DFT results

crystal  space group  case  theory  remark  result
(11-20)-oriented CoCuSn2 surface  P-6m2  6.0 Å thin film  PBEsol  -  electronic DOS in a window of about ±0.2 eV centered on the Fermi energy 0.823 states/eV per atom; electron spin polarization in an energy window around EF -28.85 %; largest on-site spin moment 0.848 Bohr magnetons
Co2NiCu  P3m1  (11-20) surface, 6.2 Å film  PBEsol  -  nearest-neighbor distance averaged over all atoms 2.372 Å; vertical distance between the film's topmost and bottommost nuclei 4.900 Å; shortest nearest-neighbor distance 2.340 Å
ordered GeTe0.5Se0.5  P2/m  -  rVV10  -  V/N 27.8 Å³/atom
In2TeSe  P-3m1  -  rMS-RPBEl  -  electron band mass 0.09 mₑ
K2H6SnO6  R-3  Ca atom occupying a K lattice site, 1-in-8 replacement  r2SCAN+SOC  -  calculated largest energy gap near the Fermi level 4.290 eV; calculated electronic gap between occupied and empty levels 0.000 eV
HfZrCN  P3m1  -  rev-vdW-DF2  -  electronic DOS in a window of about ±0.4 eV centered on the Fermi energy 0.235 states/eV per atom
In4Al3As4Sb3  Cm  neutral Al antisite on the As site (site 2 of 4), 42-atom simulation cell, with respect to the elemental phases  r2SCAN+D3(BJ)  -  formation energy E_f 2.44 eV
Ca2Pt3CuAs4  P-4m2  neutral As vacancy (site 3 of 3), 30 atoms/cell  vdW-DF-cx  -  electronic DOS in a window of about ±0.4 eV centered on the Fermi energy 0.435 states/eV per atom
Np2Ni2In  P4/mbm  Sn substituting for In, 1 in 6  PBEsol  not the ground state  electronic DOS in a window of about ±0.4 eV centered on the Fermi energy 2.707 states/eV per atom; electron spin polarization in an energy window around EF 73.94 %; total spin moment per cell 42.56 Bohr magnetons; largest on-site spin moment 3.158 Bohr magnetons
PtPd3P  C2/m  -  r2SCAN  -  V/N 15.2 Å³/atom
(110)-oriented Co4Cu surface  I4/m  11.7 Å thin film  PBEsol  -  surface energy σ 3.03 J/m²
(11-20)-oriented Ga3Al2N2As3 surface  R3m  7.3 Å thin film  HSE03  -  calculated electronic band gap 1.72 eV
Pd8AuZn2  C2/m  -  SevenNet-l3i5 (machine-learned potential)  -  lowest zone-center optical phonon frequency (negative if imaginary) 68.27 cm-1
(10-10)-oriented RbKNaSb surface  P-3m1  4.9 Å thin film  r2SCAN  -  surface energy σ 0.27 J/m²
ordered Mg0.5Zn0.5O  P4/nmm  Cu atom occupying a Zn lattice site, 1-in-8 replacement  PBEsol  -  total spin moment per cell 1 Bohr magnetons; largest on-site spin moment 0.590 Bohr magnetons
HfTa2Nb2C5  C2/m  neutral C vacancy (next to 1 Hf, 3 Nb and 2 Ta), 30-atom simulation cell, with respect to the elemental phases  PBEsol  -  formation energy E_f 0.46 eV